Calculated properties

With r²SCAN, we obtain for ZnHfF6 (R-3) (remark: without LO-TO splitting) a highest-frequency Γ mode without LO–TO splitting of 651 cm⁻¹.
With HSE06, we obtain for AcTeBr (Pmmn) a theoretical energy gap of 3.00 eV.